Computed values

RhNi3Cu3Al (R3m)
functional: rev-vdW-DF2
calculated band gap: 0.00 eV

HgIn2PbI3Cl (P1), P1 order with 40% unlike pairs
functional: WC
remark: doubtful: it includes the strain energy of another functional's geometry
energy relative to the Cm order with 42% unlike pairs: 10.93 meV/atom

Cs5AgAs2 (cesium silver arsenide) (R-3m)
functional: PBEsol
volume: 38.8 Å³ per atom

Sr2Ni4Mg3Zn3 intermetallic (Cmmm)
functional: PBEsol
energy of formation: -0.11 eV per atom

TlAlPAs (I41md), lattice fixed to that of InAlPAs
functional: PBEsol
reflectance at 589 nm: 58.16 %
refractive index at 589 nm: 3.572
extinction coefficient at 589 nm: 3.640
refractive index at 193 nm: 1.045
extinction coefficient at 193 nm: 2.562

Ge4S2SeTe (R3m), R3m-type order, 10% pairs of dissimilar atoms
functional: PBEsol
remark: doubtful: it relaxed to a cell whose proportions differ from the given one's by over 8%
calculated band gap: 0.00 eV

Mo4CoPt2Ni intermetallic (Amm2)
functional: TM
density of states within about 0.2 eV of the Fermi level: 1.024 states/eV per atom

HfTa2W8 intermetallic (C2/m)
functional: HISS
calculated band gap: 0.00 eV